Q: What does r2SCAN+rVV10 give for Ba6SbS2Cl3 (space group C2/m)?
A: The mean Bader basin volume (Ba) is 29.9 Å³, the mean Bader basin volume (Sb) is 53.4 Å³, the mean Bader basin volume (S) is 36.7 Å³ and the mean Bader basin volume (Cl) is 33.9 Å³.

Q: What does r2SCAN+rVV10 give for Nd<sub>2</sub>(C<sub>3</sub>H<sub>2</sub>O<sub>6</sub>)<sub>3</sub>·6H<sub>2</sub>O (space group R32)?
A: The mean Bader basin volume (Nd) is 15.3 Å³, the mean Bader basin volume (H) is 1.7 Å³, the mean Bader basin volume (C) is 4.7 Å³ and the mean Bader basin volume (O) is 16.0 Å³.

Q: What does r²SCAN give for the Zn-Ga-Al compound Zn<sub>9</sub>Ga<sub>2</sub>Al (space group P4/mmm)?
A: The mean Bader basin volume (Zn) is 14.9 Å³, the mean Bader basin volume (Ga) is 16.6 Å³ and the mean Bader basin volume (Al) is 12.7 Å³.

Task: estimate the r2SCAN+rVV10 result for MgCdTe2 (space group Pm).
Answer: mean Bader basin volume (Mg) 7.3 Å³, mean Bader basin volume (Cd) 24.2 Å³ and mean Bader basin volume (Te) 52.5 Å³